Compound; Case; Theory; Remark; Result
amorphous Ga2O3; "O atom (bonded to 4 Ga; 3.53 Å from the defect) at an O vacancy with one H 2.9 Å away (charge -1; as H on metal; the missing O was bonded to 3 Ga; the metals nearest to the vacant site are Ga at 1.3 Å, Ga at 1.6 Å, Ga at 2.6 Å, Ga at 3.5 Å and Ga at 3.5 Å)"; r2SCAN; "such values missed their lab check; a learned potential made the glass; metals trap two of the electrons"; "¹⁷O quadrupolar coupling constant C_Q 2.89 MHz; asymmetry parameter of the nuclear quadrupole interaction 0.53"
amorphous In-Ga-Zn-O (In:Ga:Zn = 1:2:1); "O atom (of a hydroxyl; neighbours Ga at 1.89 Å (which has 4 O), In at 2.23 Å (6 O); H at 0.975 Å; 0.98 Å from the defect) at interstitial H (charge +1; as a hydroxyl; nearest metals Ga at 2.5 Å, In at 2.7 Å, In at 3.0 Å, Zn at 3.0 Å and Ga at 3.1 Å)"; r2SCAN; "such values missed their lab check; a learned potential made the glass; the sign means little, as η is near 1"; "¹⁷O quadrupolar coupling constant C_Q -5.91 MHz; asymmetry parameter of the nuclear quadrupole interaction 0.98"
amorphous In-Zn oxide (In:Zn = 1:5); "O atom (bonded to 1 In and 3 Zn; 3.95 Å from the defect) at an O vacancy (charge 0; the missing O was bonded to 2 In and 2 Zn; nearest metals Zn at 1.7 Å, In at 1.9 Å, In at 2.3 Å, Zn at 2.3 Å and Zn at 2.9 Å)"; r2SCAN; "such values missed their lab check; a learned potential made the glass; it may ionize in a larger cell"; "¹⁷O quadrupolar coupling constant C_Q 3.07 MHz; asymmetry parameter of the nuclear quadrupole interaction 0.86"
amorphous gallium zinc oxide with an atomic Ga:Zn ratio of 1:1; "O atom (bonded to 2 Ga and 1 Zn; 2.71 Å from the defect) at an O vacancy holding one H (charge -1; as H on metal; the missing O was bonded to 2 Ga and 1 Zn; nearest metals Ga at 1.2 Å, Ga at 1.7 Å, Zn at 2.7 Å, Ga at 3.5 Å and Zn at 3.6 Å)"; r2SCAN; "such values missed their lab check; a learned potential made the glass; metals trap two of the electrons"; "¹⁷O quadrupolar coupling constant C_Q 5.49 MHz; asymmetry parameter of the nuclear quadrupole interaction 0.06"
amorphous In-Ga-Zn-O (In:Ga:Zn = 4:1:1); O atom (bonded to 1 In and 2 Zn at 1.91 to 2.12 Å), defect-free, quenched sample 6; r2SCAN; "such values missed their lab check; a learned potential made the glass"; "¹⁷O quadrupolar coupling constant C_Q 5.21 MHz; asymmetry parameter of the nuclear quadrupole interaction 0.16"
amorphous indium zinc oxide with an atomic In:Zn ratio of 2:1; "O atom (bonded to 2 In and 1 Zn; 3.43 Å from the defect) at an O vacancy holding one H (charge -1; as H on metal; the missing O was bonded to 3 In and 1 Zn; nearest metals In at 1.8 Å, In at 2.3 Å, Zn at 2.7 Å, In at 3.7 Å and In at 3.8 Å)"; r2SCAN; "such values missed their lab check; a learned potential made the glass; it may ionize in a larger cell; metals trap two of the electrons, and in HSE06 such forms are almost never as stable as charge +1"; "¹⁷O quadrupolar coupling constant C_Q 4.97 MHz; asymmetry parameter of the nuclear quadrupole interaction 0.24"
amorphous indium gallium oxide with an atomic In:Ga ratio of 2:1; O atom (bonded to 1 In and 2 Ga at 1.84 to 2.13 Å), defect-free, quenched sample 5; HSE06 on r2SCAN geometries; "such values missed their lab check; a learned potential made the glass"; ¹⁷O quadrupolar coupling constant C_Q 6.06 MHz
amorphous In-Ga-Zn-O (In:Ga:Zn = 2:3:1); "O atom (neighbours Ga at 1.87 Å (which has 4 O), Ga at 1.88 Å (4 O), Ga at 1.92 Å (4 O); 2.9 Å from the defect) at an O vacancy (charge 0; the missing O was bonded to 1 In and 2 Ga; nearest metals Ga at 1.6 Å, In at 1.7 Å, Ga at 2.8 Å, Ga at 3.2 Å and Ga at 3.6 Å)"; r2SCAN; "such values missed their lab check; a learned potential made the glass; includes a lasting rearrangement of the glass"; "¹⁷O quadrupolar coupling constant C_Q 3.97 MHz; asymmetry parameter of the nuclear quadrupole interaction 0.05"
amorphous gallium zinc oxide with an atomic Ga:Zn ratio of 1:5; O atom (bonded to 2 Ga and 1 Zn at 1.82 to 2.00 Å), defect-free, quenched sample 7; r2SCAN; "such values missed their lab check; a learned potential made the glass"; "¹⁷O quadrupolar coupling constant C_Q 4.75 MHz; asymmetry parameter of the nuclear quadrupole interaction 0.65"
amorphous indium zinc oxide with an atomic In:Zn ratio of 1:1; O atom (bonded to 3 In and 1 Zn at 2.07 to 2.30 Å), defect-free, quenched sample 5; HSE06 on r2SCAN geometries; "such values missed their lab check; a learned potential made the glass"; ¹⁷O quadrupolar coupling constant C_Q 3.71 MHz
amorphous In-Zn oxide (In:Zn = 1:3); "O atom (bonded to 1 In and 3 Zn; 3.37 Å from the defect) at an O vacancy holding one H (charge +1; as H on metal; the missing O was bonded to 1 In and 3 Zn; nearest metals Zn at 1.8 Å, Zn at 2.0 Å, In at 2.4 Å, Zn at 2.5 Å and Zn at 3.0 Å)"; HSE06 on r2SCAN geometries; "such values missed their lab check; a learned potential made the glass"; ¹⁷O quadrupolar coupling constant C_Q 1.79 MHz
low-density a-InGaZnO4 model with ρ = 5.24 g·cm⁻³; "O atom (bonded to 1 In, 1 Ga and 1 Zn; 2.90 Å from the defect) at an O vacancy with one H 2.8 Å away (charge -1; as H on metal; the missing O was bonded to 2 Ga and 2 Zn; the metals nearest to the vacant site are Ga at 1.5 Å, Ga at 1.6 Å, Zn at 2.5 Å, Zn at 2.8 Å and Ga at 3.6 Å)"; LAK on r2SCAN geometries; "such values missed their lab check; a learned potential made the glass; metals trap two of the electrons, and in HSE06 such forms are almost never as stable as charge +1"; ¹⁷O quadrupolar coupling constant C_Q 3.69 MHz
amorphous In-Ga-Zn oxide (In:Ga:Zn = 5:1:6); O atom (bonded to 2 In, 1 Ga and 1 Zn at 1.84 to 2.22 Å), defect-free, quenched sample 6; HSE06 on r2SCAN geometries; "such values missed their lab check; a learned potential made the glass"; ¹⁷O quadrupolar coupling constant C_Q -3.38 MHz
amorphous gallium zinc oxide with an atomic Ga:Zn ratio of 5:1; O atom (bonded to 2 Ga and 1 Zn at 1.82 to 2.26 Å), defect-free, quenched sample 5; HSE06 on r2SCAN geometries; "such values missed their lab check; a learned potential made the glass; the sign means little, as η is near 1"; ¹⁷O quadrupolar coupling constant C_Q 3.21 MHz
amorphous In-Zn oxide (In:Zn = 5:1); "O atom (bonded to 4 In; 3.75 Å from the defect) at interstitial H (charge +1; as a hydroxyl; nearest metals In at 2.4 Å, In at 2.6 Å, Zn at 2.8 Å, In at 2.8 Å and In at 2.8 Å)"; LAK on r2SCAN geometries; "such values missed their lab check; a learned potential made the glass; the sign means little, as η is near 1"; ¹⁷O quadrupolar coupling constant C_Q -1.78 MHz
amorphous In-Ga oxide (In:Ga = 1:2); "O atom (bonded to 1 In and 2 Ga; 3.56 Å from the defect) at an O vacancy holding two H (charge +2; as one H on metal and a hydroxyl; the missing O was bonded to 2 In and 1 Ga; nearest metals Ga at 1.9 Å, In at 2.3 Å, In at 2.4 Å, In at 3.4 Å and Ga at 3.5 Å)"; LAK on r2SCAN geometries; "such values missed their lab check; a learned potential made the glass; includes a lasting rearrangement of the glass"; ¹⁷O quadrupolar coupling constant C_Q 5.09 MHz